BLYP predicts that Si replacing As (site 3 of 3) in Al1 As6 In6 P1 [Imm2] (substituted fraction x = 1/12) (remark: doubtful) has a cell spin magnetic moment of 0.360 Bohr magnetons and a maximum site-projected spin moment of 0.031 Bohr magnetons. r²SCAN+rVV10 gives N replacing O (next to 2 Al and 2 Ga) in CuGa3Al2O8 (copper gallium aluminum oxide) [Imm2] (substituted fraction x = 1/16) a cell spin magnetic moment of 1 Bohr magnetons and a maximum site-projected spin moment of 0.405 Bohr magnetons. GGA-PBEsol predicts that Sr replacing Pb (6-fold site) in minium (lead tetroxide) (substituted fraction x = 1/12) (remark: doubtful: the moment doesn't fit the electron count, so bands are partly filled on this k-mesh) has a cell spin magnetic moment of 0.723 Bohr magnetons and a maximum site-projected spin moment of 0.057 Bohr magnetons. HSE gives Sn replacing Sb in KLi2Sb (potassium lithium antimonide) [R3m] (substituted fraction x = 1/8) (remark: doubtful) a cell spin magnetic moment of 0.000 Bohr magnetons and a maximum site-projected spin moment of 0.000 Bohr magnetons. r²SCAN gives Ta replacing Cr in L12-ordered CrPt3 (substituted fraction x = 1/8) (remark: doubtful) a cell spin magnetic moment of 21.54 Bohr magnetons. GAM gives a neutral Y-on-Zn antisite defect in Y2FeZnC (yttrium iron zinc carbide) [P4/mmm] (cell size N_atoms = 30) (remark: doubtful) a cell spin magnetic moment of 2.135 Bohr magnetons. GGA-PBEsol gives a neutral Al-on-S antisite defect (2-fold site) in Al2S3 (aluminium sulphide) [I4_1md] (cell size N_atoms = 40) a cell spin magnetic moment of 1 Bohr magnetons and a maximum site-projected spin moment of 0.269 Bohr magnetons. r²SCAN+rVV10 predicts that a neutral Sc vacancy in Ba2ScFeO6 (barium scandium iron oxide) [Fm-3m] (cell size N_atoms = 40) (remark: not the ground state) has a cell spin magnetic moment of 15 Bohr magnetons and a maximum site-projected spin moment of 2.421 Bohr magnetons. MS0 gives a neutral Zn vacancy (site 6 of 7) in CdZn7O8 (cadmium zinc oxide) [P3m1] (cell size N_atoms = 64) (remark: doubtful: the moment doesn't fit the electron count, so bands are partly filled on this k-mesh) a cell spin magnetic moment of 1.728 Bohr magnetons and a maximum site-projected spin moment of 0.366 Bohr magnetons. HSE gives Fe replacing Pd (site 1 of 4) in keithconnite (Pd20Te7) (substituted fraction x = 1/20) a cell spin magnetic moment of 4.018 Bohr magnetons and a maximum site-projected spin moment of 3.393 Bohr magnetons. r²SCAN gives Ge replacing Se in 2H-zinc(II) selenide (substituted fraction x = 1/18) a cell spin magnetic moment of 2 Bohr magnetons and a maximum site-projected spin moment of 0.448 Bohr magnetons. r²SCAN+rVV10 predicts that Cr replacing Sc (site 3 of 3) in B-type scandium(III) oxide (substituted fraction x = 1/12) has a cell spin magnetic moment of 3 Bohr magnetons and a maximum site-projected spin moment of 2.540 Bohr magnetons. r²SCAN predicts that N replacing O in MgAc2NiO6 (magnesium actinium nickel oxide) [Fm-3m] (substituted fraction x = 1/24) has a cell spin magnetic moment of 1 Bohr magnetons and a maximum site-projected spin moment of 0.616 Bohr magnetons. r²SCAN gives Hg substituting for Sb (3-fold site) in stibnite Sb2S3 [Pnma] (1 in 16) (remark: doubtful: the moment doesn't fit the electron count, so bands are partly filled on this k-mesh) a cell spin magnetic moment of 0.805 Bohr magnetons and a maximum site-projected spin moment of 0.104 Bohr magnetons. r²SCAN predicts that Nb replacing Sn (site 2 of 2) in Ge2 Si1 Sn1 [Pmc2_1] (substituted fraction x = 1/8) has a cell spin magnetic moment of 1.001 Bohr magnetons and a maximum site-projected spin moment of 0.750 Bohr magnetons. r²SCAN gives Ni replacing Mn in YMn3Al4O12 (yttrium manganese aluminum oxide) [Im-3] (substituted fraction x = 1/6) (remark: not the ground state) a cell spin magnetic moment of 21 Bohr magnetons and a maximum site-projected spin moment of 3.766 Bohr magnetons. r²SCAN predicts that a neutral Fe vacancy (next to 4 Fe, 6 Ni and 2 Pd) in Fe-Pd-Ni compound Fe6PdNi5 [Cmmm] (cell size N_atoms = 36) (remark: doubtful) has a cell spin magnetic moment of 61 Bohr magnetons. r²SCAN predicts that S replacing O in Cl4 O1 Re1 [I4] (substituted fraction x = 1/5) has a cell spin magnetic moment of 5 Bohr magnetons and a maximum site-projected spin moment of 0.861 Bohr magnetons. r²SCAN gives Ta substituting for Mg in bridgmanite (MgSiO3) [Pnma] (1 in 8) (remark: doubtful: the moment doesn't fit the electron count, so bands are partly filled on this k-mesh) a cell spin magnetic moment of 1.516 Bohr magnetons and a maximum site-projected spin moment of 0.971 Bohr magnetons. mBEEF gives S replacing As (site 2 of 4) in Al3 As4 B3 Sb2 [P3m1] (substituted fraction x = 1/12) (remark: doubtful) a cell spin magnetic moment of 0.000 Bohr magnetons and a maximum site-projected spin moment of 0.000 Bohr magnetons. PBEsol+SOC gives Cr substituting for Si (site 1 of 2) in SiSe2 [P21/c] (1 in 8) a cell spin magnetic moment of 2.001 Bohr magnetons, a maximum site-projected spin moment of 2.059 Bohr magnetons and a maximum magnitude of the site-projected orbital moment of 0.006 Bohr magnetons. optB88-vdW predicts that Cd substituting for In (site 1 of 4) in In2AlP2As [P3m1] (1 in 16) (remark: doubtful) has a cell spin magnetic moment of 0.461 Bohr magnetons and a maximum site-projected spin moment of 0.047 Bohr magnetons. r²SCANh predicts that a neutral Ge vacancy (site 2 of 3) in Ge7 Si4 Sn3 [R3] (cell size N_atoms = 28) (remark: doubtful: a label or description may not fit the structure that was computed) has a cell spin magnetic moment of 2 Bohr magnetons and a maximum site-projected spin moment of 0.177 Bohr magnetons. TPSSh gives a neutral Br vacancy (site 2 of 2) in Ti2HgBr4 (titanium mercury bromide) [C2/m] (cell size N_atoms = 28) a cell spin magnetic moment of 1 Bohr magnetons and a maximum site-projected spin moment of 0.552 Bohr magnetons.